Computed values

r²SCAN on HSE06 geometries predicts that C on the N site paired with a missing B atom (CN–VB) in h-boron nitride (at the measured lattice, charge -1, spin 1/2, about C1 symmetry, nucleus: B with 2 N at 1.40 to 1.45 Å and 1 C at 1.56 Å, 1.56 Å from the atom with the most spin) (remark: a lower, rearranged state exists; in a test radical the isotropic part was over 25% off the all-electron value) has an isotropic ¹¹B hyperfine coupling a of -17.6 MHz and an axial ¹¹B hyperfine coupling b (A∥ = a + 2b) of 3.11 MHz.